Simulation summary

crystal; symmetry; case; functional; remark; defect formation energy at the valence band maximum (q = +1) [eV]; defect formation energy at the valence band maximum (q = -1) [eV]; ΔHf (EF = E_VBM + Eg/2) [eV]
2H-MoSe2; P63/mmc; F at an interstitial site, dopant-favourable growth limit, μ_F − μ_F(elemental) = -2.8 eV; r²SCAN+rVV10 with HSE06 band edges; "a lower state may be missing; not checked against measurements"; 2.24; 2.19; 1.49